Computed values

Sc-doped polar orthorhombic HfO2 (Pca2₁) with Sc on 6.25% of cation sites and charge-compensating vacancies on 1.56% of O sites, +2% biaxially strained (001) film, disorder represented by a single Hf30Sc2O63 SQS, concerted polarization flip via Pbcm as the oxygens pass between cations from one side of their plane to the other by r2SCAN+rVV10 (remark: this method missed its lab check; real films switch at far lower fields) => intrinsic coercive field for forward switching, from the steepest slope of the energy path 17.6 MV/cm, Ec (intrinsic, max. path slope, backward) 17.3 MV/cm
Mo(110)-(2×1) with 0.5 ML of O in threefold hollow sites, Ti atom (bonded to 4 N, and to 2 O of the surface) of intact adsorbed Ti(NMe2)4, coverage 0.89 × 10¹⁴ cm⁻² by r2SCAN+rVV10 (remark: at best metastable, as a reacted form is lower) => shortest Ti–N bond 1.92 Å, length of the longest titanium–nitrogen bond 2.25 Å, shortest Ti(adsorbate)–O(surface) bond length 2.07 Å, length of the longest bond from titanium to surface oxygen 2.30 Å, vertical distance above the highest heavy atom of the adsorbate-free surface 1.8 Å
amorphous SiO2 on amorphous InGaZnO4 (model 2), O vacancy with added F (charge +1; 1.9 Å into the amorphous InGaZnO4 from the interface; nearest its centre are F at 0.0 Å, Zn at 2.2 Å and In at 2.3 Å) in a stack by PBEsol on HSE06 geometries (remark: atoms' shifts narrowly missed their lab check; one small model of the interface) => defect-induced O 1s core-level binding-energy shift without final-state effects, for an individual atom 3.2 Å from the defect centre 0.04 eV, defect-induced In 3d core-level binding-energy shift without final-state effects, for an individual atom 3.2 Å from the defect centre 0.16 eV
corundum (Al2O3), C_O-Si_Al associate, charge 0, spin 1/2, about C1 symmetry, nucleus: Al with 5 O at 1.86 to 2.04 Å and 1 C at 2.00 Å, 2.0 Å from the atom with the most spin by HSE06 (remark: the isotropic part lacks core polarization) => ²⁷Al Fermi contact coupling A_iso 32.8 MHz, ²⁷Al dipolar hyperfine coupling b (A∥ = a_iso + 2b) 5.08 MHz
Al7GaN8 in Cm, no. 8, point defect Pt_i, ordered alloy by r2SCAN with HSE06 band edges (remark: a further charge may be stable; a lower state may be missing) => highest stable charge q 4 e, minimum stable charge state -2 e
amorphous 2:1:3 indium-gallium-zinc oxide, Zn atom (bonded to 4 O and 1 H; to 5 O without the defect; 1.78 Å from the defect) at an O vacancy with one H 2.6 Å away (charge -1; as H on metal; the missing O was bonded to 3 In and 1 Zn; the metals nearest to the vacant site are In at 1.8 Å, Zn at 2.3 Å, In at 2.3 Å, In at 2.6 Å and Zn at 2.8 Å) by LAK on r2SCAN geometries (remark: such values missed their lab check; a learned potential made the glass; it may ionize in a larger cell; metals trap two of the electrons, and in HSE06 such forms are almost never as stable as charge +1) => ⁶⁷Zn C_Q 18.2 MHz
a free-standing (010) film of 6 cation layers cut from non-polar orthorhombic (Pbcn) HfO2, indexed on a 4.9 × 5.7 × 5.2 Å cell, with 2 H2O taken up on each face per 25 Å² cell by r2SCAN+rVV10 (remark: not checked against measurements; it may have no barrier to the lower form; sensitive to the arrangement of H; only metastable) => cation interlayer relaxation Δd_1,2 vs. bulk (counted from the higher-E_vac surface) 1.2 %, cation interlayer relaxation Δd_2,3 vs. bulk (counted from the higher-E_vac surface) 0.4 %, cation interlayer relaxation Δd_3,4 vs. bulk (counted from the higher-E_vac surface) 0.2 %, cation interlayer relaxation Δd_4,5 vs. bulk (counted from the higher-E_vac surface) 0.4 %, cation interlayer relaxation Δd_5,6 vs. bulk (counted from the higher-E_vac surface) 1.2 %
gas-phase dissociative ionization e⁻ + SeCl(NEt2) → SeCl + NEt2⁺ (rearranged) + 2 e⁻ by B2GP-PLYP-D3(BJ)//ωB97X-D3(BJ) (remark: not checked against measurements) => 0 K thermochemical limit for the reaction 7.42 eV